compound; system; theory; remark; formation energy of an Ir vacancy, E_f^vac [eV]
Ir self-diffusion along the coherent interface of Ir(111) with Ru(0001); matched at 1:1 surface cells, rotated by 0°, Ru strained by 0.5% and 0.5%; r²SCAN; "this method missed its lab check; an idealized interface"; 1.68